Computed values

S at the Σ9 (221)[1-10] symmetric tilt grain boundary in fcc Rh, interstitial, 2.31 solute atoms per nm² by r²SCAN → min. S-Rh interatomic distance, d_min 2.22 Å, sulfur solute charge by Bader partitioning -0.35 e, grain boundary expansion relative to the clean boundary, measured along the boundary normal 0.24 Å